First-principles data

| Formula | Case | Functional | Remark | Result |
|---|---|---|---|---|
| pristine p(2×2)-reconstructed Si(100) with buckled dimers | surface Si atom (bonded to 3 Si, and to O of the adsorbate; 0.5 Å below the adsorbate-free surface's top heavy atom; one of 2 alike) beside intact adsorbed Ti(OMe)4, areal coverage of 0.85 per square nanometer | r2SCAN+rVV10 | - | shortest bond length Si-Si 2.34 Å; longest bond length Si-Si 2.38 Å; bond length Si-O (to the adsorbate) 1.78 Å |
| bare TiSi₂ (001) substrate (C54 phase) | surface Si atom (bonded to 3 Si and 4 Ti, and to C of the adsorbate; 0.2 Å above the adsorbate-free surface's top heavy atom) beside intact adsorbed acetylacetone (enol), areal coverage of 0.64 per square nanometer | r2SCAN+rVV10 | the thin slab distorts; the surface is metastable, as it has a lower form | shortest bond length Si-Si 2.54 Å; longest bond length Si-Si 2.61 Å; shortest bond length Si-Ti 2.62 Å; longest bond length Si-Ti 2.87 Å; bond length Si-C (to the adsorbate) 2.00 Å |